| crystal | symmetry | case | theory | result |
|---|---|---|---|---|
| SrCaAg2Ga2 | P-3m1 | - | WC | DOS near E_F (about ±0.2 eV) 0.649 states/eV per atom |
| In5N4As | I-4m2 | - | DFT (r2SCAN) | DOS near E_F (about ±0.2 eV) 0.122 states/eV per atom |
| tetragonal BaCa4Cd | No. 123 | under biaxial strain of +1.5% in the (001) plane | DFT-PBEsol | DOS near E_F (about ±0.2 eV) 1.100 states/eV per atom; strain energy E_s 1.221 meV atom⁻¹; mean in-plane normal stress in the tension-positive convention 0.392 GPa |
| trigonal MoVN | No. 156 | - | DFT (r2SCAN) | DOS near E_F (about ±0.2 eV) 0.697 states/eV per atom; average electron speed at the Fermi level 4.750 10⁵ m/s; direction-averaged ω_p 6.284 eV; Drude plasma frequency for light polarized in the basal plane 5.972 eV; Drude plasma frequency for light polarized along c 6.864 eV; (ρλ)_avg over directions 6.544 10⁻¹⁶ Ω m² |